With LAK, we obtain for InAlSb2 (P-4m2) (+1.6% biaxial strain in the (001) plane, other dimensions held) an energy relative to the unstrained structure of 5.403 meV atom⁻¹ and a mean in-plane normal stress in the tension-positive convention of 1.578 GPa.
Calculations on rhombohedral MgHg4S4Se (R3m, No. 160) (under biaxial strain of +0.8% in the (0001) plane) with PBEsol+D3(BJ) yield an energy relative to the unstrained structure of 0.796 meV atom⁻¹ and a mean in-plane normal stress in the tension-positive convention of 0.639 GPa.